Computed values

LiYUSe4 (space group Imma) by r²SCAN+rVV10 -> field gradient Vzz (Li) -0.022 ×10²¹ V/m², field gradient's asymmetry (Li) 0.51, quadrupole coupling size (Li) 0.021 MHz, highest NQR line (Li) 0.011 MHz, field gradient Vzz (Y) 0.97 ×10²¹ V/m², field gradient's asymmetry (Y) 0.05
La3NiGe3 (space group C2/m) by DFT (r2SCAN) -> field gradient Vzz (Ni) -1.15 ×10²¹ V/m², field gradient's asymmetry (Ni) 0.90, quadrupole coupling size (Ni) 4.52 MHz, highest NQR line (Ni) 2.55 MHz
Y2In3Si2 (space group C2/m) by DFT (r2SCAN) -> field gradient Vzz (Y) 2.29 ×10²¹ V/m², field gradient's asymmetry (Y) 0.40, field gradient Vzz (Si) 1.34 ×10²¹ V/m², field gradient's asymmetry (Si) 0.91
La4RuCu (space group C2/c) by DFT (r2SCAN) -> field gradient Vzz (Ru) -23.2 ×10²¹ V/m², field gradient's asymmetry (Ru) 0.30, quadrupole coupling size (Ru) 259 MHz, highest NQR line (Ru) 76.3 MHz, field gradient Vzz (Cu) 1.67 ×10²¹ V/m², field gradient's asymmetry (Cu) 0.77
Co6Ga5Ge (space group Cmmm) by DFT (r2SCAN) -> field gradient Vzz (Ge) 0.94 ×10²¹ V/m², field gradient's asymmetry (Ge) 0.31, quadrupole coupling size (Ge) 4.47 MHz, highest NQR line (Ge) 0.739 MHz
LaCuGe (space group P6_3/mmc) by DFT (r2SCAN) -> field gradient Vzz (La) -2.55 ×10²¹ V/m², field gradient's asymmetry (La) 0.00, quadrupole coupling size (La) 12.7 MHz, highest NQR line (La) 2.72 MHz, field gradient Vzz (Cu) 9.01 ×10²¹ V/m², field gradient's asymmetry (Cu) 0.00
rutile-type manganous fluoride by r²SCAN+U -> field gradient Vzz (Mn) 2.64 ×10²¹ V/m², field gradient's asymmetry (Mn) 0.15, quadrupole coupling size (Mn) 21.0 MHz, highest NQR line (Mn) 6.28 MHz, field gradient Vzz (F) -5.69 ×10²¹ V/m², field gradient's asymmetry (F) 0.35
CaRhGa (space group Pnma) by DFT (r2SCAN) -> field gradient Vzz (Ca) -1.16 ×10²¹ V/m², field gradient's asymmetry (Ca) 0.49, quadrupole coupling size (Ca) 1.15 MHz, highest NQR line (Ca) 0.239 MHz, field gradient Vzz (Rh) -4.24 ×10²¹ V/m², field gradient's asymmetry (Rh) 0.93
C10H7ClN2 (space group P2_1/c) by r²SCAN+rVV10 -> field gradient Vzz (Cl) 34.0 ×10²¹ V/m², field gradient's asymmetry (Cl) 0.11, quadrupole coupling size (Cl) 67.2 MHz, highest NQR line (Cl) 33.7 MHz
La2Pd4GaSn (space group P-3m1) by DFT (r2SCAN) -> field gradient Vzz (La) -6.77 ×10²¹ V/m², field gradient's asymmetry (La) 0.00, quadrupole coupling size (La) 33.7 MHz, highest NQR line (La) 7.23 MHz, field gradient Vzz (Ga) 10.6 ×10²¹ V/m², field gradient's asymmetry (Ga) 0.00
BaNi9P5 (space group P6_3/mmc) by DFT (r2SCAN) -> field gradient Vzz (Ba) -2.44 ×10²¹ V/m², field gradient's asymmetry (Ba) 0.00, quadrupole coupling size (Ba) 13.9 MHz, highest NQR line (Ba) 6.96 MHz
Sc4C2BiS (space group P-6m2) by DFT (r2SCAN) -> field gradient Vzz (S) 1.99 ×10²¹ V/m², field gradient's asymmetry (S) 0.00, quadrupole coupling size (S) 3.34 MHz, highest NQR line (S) 1.67 MHz
RbTl2ScBr6 (space group R-3) by r²SCAN+rVV10 -> field gradient Vzz (Sc) 0.075 ×10²¹ V/m², field gradient's asymmetry (Sc) 0.00, quadrupole coupling size (Sc) 0.399 MHz, highest NQR line (Sc) 0.085 MHz, field gradient Vzz (Br) 9.70 ×10²¹ V/m², field gradient's asymmetry (Br) 0.51
CsRbGa2H8 (space group R-3m) by DFT (r2SCAN) -> field gradient Vzz (Cs) -2.14 ×10²¹ V/m², field gradient's asymmetry (Cs) 0.00, quadrupole coupling size (Cs) 0.177 MHz, highest NQR line (Cs) 0.038 MHz, field gradient Vzz (Rb) 2.34 ×10²¹ V/m², field gradient's asymmetry (Rb) 0.00
AcBiSnO6 (space group P-31c) by DFT (r2SCAN) -> field gradient Vzz (Bi) 9.62 ×10²¹ V/m², field gradient's asymmetry (Bi) 0.00, quadrupole coupling size (Bi) 98.2 MHz, highest NQR line (Bi) 16.4 MHz, field gradient Vzz (Ac) -15.8 ×10²¹ V/m², field gradient's asymmetry (Ac) 0.00
AlPaTiO6 (space group P-31c) by DFT (r2SCAN) -> field gradient Vzz (Al) 0.098 ×10²¹ V/m², field gradient's asymmetry (Al) 0.00, quadrupole coupling size (Al) 0.346 MHz, highest NQR line (Al) 0.104 MHz, field gradient Vzz (Pa) -23.1 ×10²¹ V/m², field gradient's asymmetry (Pa) 0.00
Ba2MgZnBi4 (space group I-4m2) by r²SCAN+rVV10 -> field gradient Vzz (Ba) -0.91 ×10²¹ V/m², field gradient's asymmetry (Ba) 0.58, quadrupole coupling size (Ba) 5.21 MHz, highest NQR line (Ba) 2.75 MHz, field gradient Vzz (Mg) -0.36 ×10²¹ V/m², field gradient's asymmetry (Mg) 0.00
SbSCl9 (trichlorosulfonium hexachloroantimonate) (space group C2/m) by r²SCAN+rVV10 -> field gradient Vzz (S) -16.5 ×10²¹ V/m², field gradient's asymmetry (S) 0.00, quadrupole coupling size (S) 27.7 MHz, highest NQR line (S) 13.8 MHz
ordered SrIn3.5Ga0.5 (space group P-4m2) by DFT (r2SCAN) -> field gradient Vzz (Sr) 1.35 ×10²¹ V/m², field gradient's asymmetry (Sr) 0.12, quadrupole coupling size (Sr) 9.96 MHz, highest NQR line (Sr) 1.66 MHz, field gradient Vzz (Ga) -6.00 ×10²¹ V/m², field gradient's asymmetry (Ga) 0.00
Ba8Ag2In3 (space group Cmmm) by DFT (r2SCAN) -> field gradient Vzz (Ag) -2.71 ×10²¹ V/m², field gradient's asymmetry (Ag) 0.03
Mg3Au2Zn2P4 (space group P-3m1) by DFT (r2SCAN) -> field gradient Vzz (Zn) -0.80 ×10²¹ V/m², field gradient's asymmetry (Zn) 0.00, quadrupole coupling size (Zn) 2.35 MHz, highest NQR line (Zn) 0.704 MHz
C10H10Cl2N2OS (space group P-1) by r²SCAN+rVV10 -> field gradient Vzz (O) -14.8 ×10²¹ V/m², field gradient's asymmetry (O) 0.16, quadrupole coupling size (O) 9.16 MHz, highest NQR line (O) 2.73 MHz, field gradient Vzz (S) 20.1 ×10²¹ V/m², field gradient's asymmetry (S) 0.84
CuSbS2 (space group P-1) by r²SCAN+rVV10 -> field gradient Vzz (Cu) 8.20 ×10²¹ V/m², field gradient's asymmetry (Cu) 0.68, quadrupole coupling size (Cu) 43.6 MHz, highest NQR line (Cu) 23.4 MHz, field gradient Vzz (Sb) -20.7 ×10²¹ V/m², field gradient's asymmetry (Sb) 0.41
Hf8Pd3In (space group P4/mmm) by DFT (r2SCAN) -> field gradient Vzz (In) -5.85 ×10²¹ V/m², field gradient's asymmetry (In) 0.00, quadrupole coupling size (In) 109 MHz, highest NQR line (In) 18.2 MHz
Ni6Pd2Pt (space group P4_2/mnm) by DFT (r2SCAN) -> field gradient Vzz (Pd) 1.39 ×10²¹ V/m², field gradient's asymmetry (Pd) 0.48, quadrupole coupling size (Pd) 22.1 MHz, highest NQR line (Pd) 6.37 MHz
PaBe13 (space group Fm-3c) by DFT (r2SCAN) -> field gradient Vzz (Pa) 0.00 ×10²¹ V/m²
KSnBi (space group P6_3mc) by r²SCAN+rVV10 -> field gradient Vzz (K) -0.56 ×10²¹ V/m², field gradient's asymmetry (K) 0.00, quadrupole coupling size (K) 0.822 MHz, highest NQR line (K) 0.411 MHz, field gradient Vzz (Sn) -13.9 ×10²¹ V/m², field gradient's asymmetry (Sn) 0.00
BaAu2BiSb (space group P4/nmm) by r²SCAN+rVV10 -> field gradient Vzz (Ba) 1.64 ×10²¹ V/m², field gradient's asymmetry (Ba) 0.00, quadrupole coupling size (Ba) 9.33 MHz, highest NQR line (Ba) 4.67 MHz, field gradient Vzz (Bi) -50.3 ×10²¹ V/m², field gradient's asymmetry (Bi) 0.00
GdCo3B2 (space group P6/mmm) by DFT (r2SCAN) -> field gradient Vzz (Gd) 38.9 ×10²¹ V/m², field gradient's asymmetry (Gd) 0.00, quadrupole coupling size (Gd) 1194 MHz, highest NQR line (Gd) 597 MHz, field gradient Vzz (Co) 3.56 ×10²¹ V/m², field gradient's asymmetry (Co) 0.91
TaW2MnB4 (space group Pmm2) by DFT (r2SCAN) -> field gradient Vzz (Ta) -6.00 ×10²¹ V/m², field gradient's asymmetry (Ta) 0.26, quadrupole coupling size (Ta) 460 MHz, highest NQR line (Ta) 97.9 MHz, field gradient Vzz (Mn) -1.69 ×10²¹ V/m², field gradient's asymmetry (Mn) 0.81
GdI3 (space group C2/m) by r²SCAN+rVV10 -> field gradient Vzz (Gd) -0.21 ×10²¹ V/m², field gradient's asymmetry (Gd) 0.33, quadrupole coupling size (Gd) 6.49 MHz, highest NQR line (Gd) 3.30 MHz
YMg4Pd15 (space group P4/mmm) by DFT (r2SCAN) -> field gradient Vzz (Y) -0.76 ×10²¹ V/m², field gradient's asymmetry (Y) 0.00